Computed values

According to r²SCAN, NdOs4Sb12 in Im-3 has a distance between the nearest osmium and antimony atoms of 2.64 Å and a distance between the nearest neodymium and antimony atoms of 3.50 Å.

According to r²SCAN, Sc4Si2N in No. 139 has a distance between the nearest scandium and nitrogen atoms of 2.11 Å and a distance between the nearest scandium and silicon atoms of 2.77 Å.

According to r²SCAN, Sr3Ca3Ag4 in No. 38 has a NN Ag–Ag separation of 2.86 Å, a distance between the nearest calcium and silver atoms of 3.23 Å and a distance between the nearest strontium and silver atoms of 3.36 Å.

At the r2SCAN+rVV10 level, Cs2CuI2Cl4 in No. 139 shows a distance between the nearest copper and chlorine atoms of 2.26 Å, a NN I–I separation of 2.73 Å and a distance between the nearest cesium and chlorine atoms of 3.66 Å.

According to r²SCAN, Fe5Rh2Pd2 in No. 12 has a NN Fe–Fe separation of 2.49 Å, a distance between the nearest iron and rhodium atoms of 2.50 Å and a distance between the nearest iron and palladium atoms of 2.53 Å.

At the r²SCAN level, Ti4V2In3N3 in C2/c shows a distance between the nearest titanium and nitrogen atoms of 2.06 Å, a distance between the nearest vanadium and nitrogen atoms of 2.06 Å and a distance between the nearest vanadium and indium atoms of 2.94 Å.

At the r²SCAN level, Y3ScNi8 in No. 160 shows a NN Ni–Ni separation of 2.46 Å, a distance between the nearest yttrium and nickel atoms of 2.85 Å and a distance between the nearest scandium and nickel atoms of 2.86 Å.

At the r²SCAN level, Cu14GeSi in No. 38 shows a NN Cu–Cu separation of 2.51 Å, a distance between the nearest copper and silicon atoms of 2.52 Å and a distance between the nearest copper and germanium atoms of 2.55 Å.

At the r²SCAN level, La2Au4Al3Ge in P-4m2 shows a distance between the nearest gold and aluminum atoms of 2.53 Å, a distance between the nearest gold and germanium atoms of 2.62 Å and a distance between the nearest lanthanum and gold atoms of 3.39 Å.

According to r²SCAN, NiRh2InC in P4/mmm has a distance between the nearest nickel and carbon atoms of 1.94 Å, a distance between the nearest rhodium and carbon atoms of 2.04 Å and a distance between the nearest rhodium and indium atoms of 2.82 Å.

According to r²SCAN, Sr2PbPtO6 in No. 14 has a distance between the nearest platinum and oxygen atoms of 2.03 Å, a distance between the nearest lead and oxygen atoms of 2.18 Å and a distance between the nearest strontium and oxygen atoms of 2.47 Å.

According to r²SCAN, Zr3Ti3NiAs2 in No. 189 has a distance between the nearest titanium and nickel atoms of 2.47 Å, a distance between the nearest titanium and arsenic atoms of 2.77 Å and a distance between the nearest zirconium and arsenic atoms of 2.80 Å.

According to r²SCAN, Ag15In4Ga in P4/mmm has a NN Ag–Ag separation of 2.86 Å, a distance between the nearest silver and gallium atoms of 2.86 Å and a distance between the nearest silver and indium atoms of 2.96 Å.

According to r2SCAN+U+rVV10, KBa2MnCl8 in P-1 has a distance between the nearest manganese and chlorine atoms of 2.29 Å, a distance between the nearest barium and chlorine atoms of 2.98 Å and a distance between the nearest potassium and chlorine atoms of 3.03 Å.

At the r²SCAN level, La3CuZn2 in No. 65 shows a distance between the nearest lanthanum and copper atoms of 3.13 Å and a distance between the nearest lanthanum and zinc atoms of 3.19 Å.

According to r²SCAN, ZrIrGa2 in No. 63 has a distance between the nearest iridium and gallium atoms of 2.53 Å and a distance between the nearest zirconium and iridium atoms of 2.78 Å.

According to r²SCAN, Pd6PtSn12 in No. 148 has a distance between the nearest palladium and tin atoms of 2.68 Å and a distance between the nearest platinum and tin atoms of 2.68 Å.

According to r2SCAN+rVV10, Ba8Rh3Pt in R-3m has a distance between the nearest barium and rhodium atoms of 3.03 Å and a distance between the nearest barium and platinum atoms of 3.10 Å.

According to r²SCAN, Sc4Au3Ga in No. 166 has a distance between the nearest scandium and gold atoms of 2.83 Å and a distance between the nearest scandium and gallium atoms of 2.94 Å.

At the r2SCAN+U level, Fe19Si12O48 in No. 2 shows a distance between the nearest silicon and oxygen atoms of 1.60 Å and a distance between the nearest iron and oxygen atoms of 1.93 Å.

At the r²SCAN level, Rh5Pt12Ag in No. 12 shows a NN Pt–Pt separation of 2.69 Å, a NN Rh–Rh separation of 2.71 Å, a distance between the nearest rhodium and platinum atoms of 2.73 Å and a distance between the nearest platinum and silver atoms of 2.78 Å.

At the r²SCAN level, La3CuAu3 in No. 44 shows a distance between the nearest copper and gold atoms of 2.52 Å, a NN Au–Au separation of 2.94 Å, a distance between the nearest lanthanum and copper atoms of 2.98 Å and a distance between the nearest lanthanum and gold atoms of 3.09 Å.

At the r²SCAN level, CaCu2Ge in P63/mmc shows a distance between the nearest copper and germanium atoms of 2.44 Å and a distance between the nearest calcium and copper atoms of 2.93 Å.

At the r2SCAN+rVV10 level, CaSn5Cl12 in C2/m shows a distance between the nearest calcium and chlorine atoms of 2.75 Å and a distance between the nearest tin and chlorine atoms of 2.85 Å.